Calculated properties

r²SCAN predicts that Na3NO4 (Pbca) has a formation energy of -1.1 eV/atom.

r²SCAN gives SrIrCu (Imma) a formation energy of -0.2 eV/atom.

r²SCAN+rVV10 predicts that Co2RuTa4Se12 (#12) has a formation energy of -0.7 eV/atom.

r²SCAN predicts that WNi9Ga2 (P4/mmm) has a formation energy of -0.2 eV/atom.

r²SCAN gives Bi11O16(PO4) (P1) a formation energy of -1.4 eV/atom.

r²SCAN gives TlH2AsO4 (Fdd2) a formation energy of -1.2 eV/atom.

r²SCAN predicts that La2RhAu3Sn4 (P-4m2) has a formation energy of -0.7 eV/atom.

r²SCAN gives Co2Ta11Se8 (#58) a formation energy of -0.6 eV/atom.